When Zr₅O₃ (Cmc2₁, #36) is calculated with r²SCAN, the E_f is -2.20 eV/atom.
When Hf4S5 (Pmn21) (no spin) is calculated with r2SCAN+rVV10, the E_f is -1.74 eV/atom.
When La₂TiWS₆ (P1, #1) is calculated with r2SCAN+rVV10, the E_f is -1.84 eV/atom.
When Sr₂SbF (P4/nmm, #129) is calculated with r²SCAN, the E_f is -2.36 eV/atom.
We ran r²SCAN on Hf₂CuSi₃ (Amm2, #38) and found that its E_f is -0.60 eV/atom.
We ran LDA on Pd₄H₃ (Pm3̄m, #221) and found that its E_f is -0.21 eV/atom.
We ran PBEsol on LiCoNi₄Ga₂ (R3̄m, #166) and found that its E_f is -0.25 eV/atom.
When AuGaSiF6 (P-421m) is calculated with r²SCAN, the E_f is -2.65 eV/atom.
When ScFe₂Ir₄Zn (P4/mmm, #123) is calculated with r²SCAN, the E_f is -0.41 eV/atom.
We ran PBEsol on ZnBe3Mo4N8 (R3m) and found that its E_f is -0.76 eV/atom.
When MnCN2 (R-3m) is calculated with r²SCAN, the E_f is -0.30 eV/atom.
We ran r²SCAN on Ba₂Mg(NH₂)₆ (R3̄, #148) and found that its E_f is -0.58 eV/atom.
We ran r²SCAN on Fe₂PdAl₃ (C2/m, #12) and found that its E_f is -0.41 eV/atom.
We ran HSE06 on KSrGd₂Y₃O₅Cl₆ (Cm, #8) and found that its E_f is -2.92 eV/atom.
We ran r2SCAN+rVV10 on KIn3Al4Se8 (P1) and found that its E_f is -0.93 eV/atom.
When MnCo (Imma, #74) is calculated with r²SCAN, the E_f is -0.10 eV/atom.
We ran r2SCAN+U on Fe₃O₄ (C2/m, #12) and found that its E_f is -1.64 eV/atom. Experiment gives Fe3O4 (cubic, Fd-3m) a formation enthalpy of -1118 kJ/mol, or -1.655 eV/atom.
When NiSnTe₃ (Pnma, #62) is calculated with r2SCAN+rVV10, the E_f is -0.14 eV/atom.
We ran r2SCAN+rVV10 on V₃As₂Se₃ (Pm, #6) and found that its E_f is -0.78 eV/atom.
When V₅B₂As (I4/mcm, #140) is calculated with r²SCAN, the E_f is -0.78 eV/atom.
We ran r2SCAN+rVV10 on AgAu₅Se₃ (Imma, #74) and found that its E_f is -0.03 eV/atom.
When Y₂RuO₅ (C2/c, #15) is calculated with r²SCAN, the E_f is -2.77 eV/atom.
When AgCu2AsO4 (I4/mcm) is calculated with r2SCAN+rVV10, the E_f is -0.75 eV/atom.
When ScTi3Sb4 (R-3m) is calculated with r2SCAN+rVV10, the E_f is -0.63 eV/atom.